Calculations on CaMg3Rh (No. 11) with r²SCAN yield a minimum magnesium–rhodium bond distance d_min of 2.63 Å and a minimum calcium–rhodium bond distance d_min of 2.93 Å. With r²SCAN+rVV10, we obtain for Au2Sb3 (No. 166) a minimum gold–antimony bond distance d_min of 2.74 Å. With r²SCAN, we obtain for La8CuAg2 (No. 12) a minimum lanthanum–silver bond distance d_min of 3.04 Å and a minimum lanthanum–copper bond distance d_min of 3.11 Å. Calculations on Ca3CoN3 (Cmcm) with r²SCAN yield a minimum cobalt–nitrogen bond distance d_min of 1.77 Å and a minimum calcium–nitrogen bond distance d_min of 2.30 Å. With r²SCAN+rVV10, we obtain for YAuS2 (No. 166) a minimum gold–sulfur bond distance d_min of 2.28 Å and a minimum yttrium–sulfur bond distance d_min of 2.73 Å. With r²SCAN, we obtain for AuGa (I4/mcm) a minimum gold–gallium bond distance d_min of 2.54 Å. With r²SCAN+rVV10, we obtain for C17H19N (No. 2) a minimum hydrogen–nitrogen bond distance d_min of 1.02 Å, a minimum carbon–hydrogen bond distance d_min of 1.08 Å and a C–C nearest-neighbor distance of 1.39 Å. Calculations on MoPt2 (No. 63) with r²SCAN yield a minimum molybdenum–platinum bond distance d_min of 2.74 Å. Calculations on K3PmEr2Te6 (C2/m) with r²SCAN+rVV10 yield a minimum erbium–tellurium bond distance d_min of 3.07 Å, a minimum promethium–tellurium bond distance d_min of 3.15 Å and a minimum potassium–tellurium bond distance d_min of 3.44 Å. Calculations on C10H15NO (P21) with r²SCAN+rVV10 yield a minimum hydrogen–oxygen bond distance d_min of 1.00 Å, a minimum carbon–hydrogen bond distance d_min of 1.08 Å, a C–C nearest-neighbor distance of 1.21 Å and a minimum carbon–nitrogen bond distance d_min of 1.47 Å. Calculations on NaLiAc2Te4 (P2/m) with r²SCAN+rVV10 yield a minimum lithium–tellurium bond distance d_min of 3.21 Å, a minimum sodium–tellurium bond distance d_min of 3.24 Å and a minimum actinium–tellurium bond distance d_min of 3.31 Å. With r²SCAN, we obtain for Ca2ScUS6 (No. 14) a minimum scandium–sulfur bond distance d_min of 2.56 Å, a minimum uranium–sulfur bond distance d_min of 2.59 Å and a minimum calcium–sulfur bond distance d_min of 2.84 Å.